* Cs2AgBr in P4/mmm, tetragonal: LDA hole mass (harmonic mean over directions) 0.390 m_e
* SrAgAsO4 in Cmcm, orthorhombic: r2SCAN+D3(BJ) hole mass (harmonic mean over directions) 1.458 m_e
* Mg2SrWO6 in C2/m, monoclinic: PBEsol hole mass (harmonic mean over directions) 1.694 m_e, shear modulus (Hill average) 54.11 GPa, Young's modulus (Hill average) 142.0 GPa, Poisson's ratio (Hill average) 0.312, longitudinal speed of sound in a polycrystal 6.167 km/s
* Ag2ZnSiS4 in I-4: r2SCAN+SOC hole mass (harmonic mean over directions) 0.963 m_e
* Ga2SeTeS in Cc: PBEsol hole mass (harmonic mean over directions) 0.842 m_e, shear modulus (Hill average) 19.97 GPa, Young's modulus (Hill average) 49.62 GPa, highest zone-centre vibration of the computed cell 305.7 cm⁻¹, energy of mixing from Ga2SeTe2 and Ga2SeS2 in the Imm2 structure 15.32 meV/atom, Poisson's ratio (Hill average) 0.242
* BaCdO2 in P3121, trigonal: r²SCAN (remark: doubtful) hole mass (harmonic mean over directions) 4.019 m_e
* ordered Sc0.125Ga0.75Al0.125N in P-42m, tetragonal: PBEsol (remark: doubtful) hole mass (harmonic mean over directions) 0.633 m_e
* Ba3Se2Te in P-3m1, trigonal: WC hole mass (harmonic mean over directions) 0.500 m_e
* Cs2RbTlF4 in P2/m, monoclinic: WC (remark: doubtful) hole mass (harmonic mean over directions) 1.609 m_e
* YIn2BiSeS3 in Pm, monoclinic: r²SCAN hole mass (harmonic mean over directions) 0.492 m_e
* ordered In0.5Ga0.5S in Ima2, orthorhombic: OFR2 hole mass (harmonic mean over directions) 0.476 m_e
* Ga2AlBN4 in R3m: r²SCAN hole mass (harmonic mean over directions) 0.553 m_e
* ordered AlP0.25As0.25Sb0.5 in I-4, tetragonal: LDA hole mass (harmonic mean over directions) 0.274 m_e
* Ca2LaTaO6 in C2/m: v2-sregTM hole mass (harmonic mean over directions) 2.368 m_e
* Cs2Bi2O5 in P1, triclinic: PBEsol (remark: doubtful) hole mass (harmonic mean over directions) 2.041 m_e
* InAl2P2As in P3m1, trigonal: MVS hole mass (harmonic mean over directions) 0.339 m_e
* Ag2LuGaSe2Te2 in C2, monoclinic: PBEsol hole mass (harmonic mean over directions) 0.588 m_e
* InAl2Ga3N6 in P1, triclinic: r²SCAN hole mass (harmonic mean over directions) 0.543 m_e, highest zone-centre vibration of the computed cell 742.2 cm⁻¹, energy of mixing from InGa5N6 and InAl5N6 in the P31m structure -1.566 meV/atom
* BaScGeF in P4/nmm, tetragonal: r²SCAN (remark: doubtful) hole mass (harmonic mean over directions) 4.923 m_e
* Cd4Cl3FAt4 in I-42m, tetragonal: r2SCAN+rVV10+SOC (remark: doubtful: the gap is so narrow that the bands may be inverted) hole mass (harmonic mean over directions) 1.266 m_e
* ordered Cs0.5Rb0.5H2As in Pm, monoclinic: optPBE-vdW hole mass (harmonic mean over directions) 0.583 m_e
* Ge2As2S5 in P-3m1: rVV10 hole mass (harmonic mean over directions) 0.289 m_e
* Ba2MgS2Br2 in I4/mmm, tetragonal: PBEsol hole mass (harmonic mean over directions) 0.805 m_e, shear modulus (Hill average) 18.95 GPa, Young's modulus (Hill average) 49.06 GPa, elastic constant C11 78.87 GPa, elastic constant C12 23.76 GPa
* MgZn5S3Se3 in P3m1, trigonal: r2SCAN+D3(BJ)-ATM hole mass (harmonic mean over directions) 0.405 m_e